{"formula": "monoclinic Ag2CuSn", "sg": "P2_1/m, No. 11", "case": "+2.4% biaxial strain parallel to (001)", "xc": "DFT-PBE", "distance from Sn to its farthest first-shell neighbor [Å]": 3.119, "relative change in the (001) interplanar spacing [%]": -3.632}